Calculated properties

triclinic CuAg3Si2Se6 (No. 1), at 4 GPa
functional: HSE
calculated bandgap: 1.32 eV

hexagonal intermetallic RuNi5Cu2 (No. 187)
functional: r²SCAN
remark: doubtful: it includes the strain energy of another functional's geometry
heat of formation: 0.15 eV per atom